DFT results

compound, system, functional, distance r(Au–N) to the nearest N (counting atoms neighbouring Au or its initial position) [Å], k_stretch(Au–N) for the N closest to Au among those adjacent to it or to its initial site [eV/Å²], d(Au–N) for the 2nd closest N neighboring Au or its starting site [Å], spring constant for stretching between gold and the 2nd closest nitrogen atom adjacent to it or to its initial position [eV/Å²], "3rd shortest Au–N distance, counting neighbors of Au and of its unrelaxed position [Å]", Au–N stretching force constant for the 3rd nearest N among the neighbors of Au and of its initial site [eV/Å²]
beta-trisilicon tetranitride, "gold at the silicon position, defect charge -3, Au relaxes away from the ideal site", PBEsol, 2.01, 14.8, 2.05, 13.5, 2.23, 5.4